First-principles data

Calculations on a surface Co atom (bonded to H and 9 Co, and to O of the adsorbate; 0.1 Å above the adsorbate-free surface's top heavy atom) beside the adsorbed product of the step H2O → OH* + H* (H2O dissociates at a bond to H) on bare Co(0001) surface (coverage 1.19 per nm²) with RPBE ΔSCF on r2SCAN+rVV10 geometries (remark: the product may have lower forms; about the mean of a spin-split line) yield a core-level Co 2p3/2 binding-energy shift (relative to the substrate's own line) of -0.16 eV.